Formula, Space group, Method, Remark, Relative energy E_rel (reference: P4mm ordering) [meV per atom]
orthorhombic Tl2Ag2SeS, Ima2, HSE06, doubtful: it includes the strain energy of another functional's geometry, -0.542
orthorhombic CsKNa2Te2, Pmma, MACE-MPA-0 (machine-learned potential), -, -1.299
tetragonal MgTaPtAu, I-4m2, r²SCAN, doubtful, 10.20
monoclinic K2Mg2SbBi, P21/m, HSE06, -, -0.349
orthorhombic Re2AlGaSi2, Pmma, PBEsol, -, 6.713
Cs2Ca2PAs, P21/m, MACE-MPA-0 (machine-learned potential), -, 0.103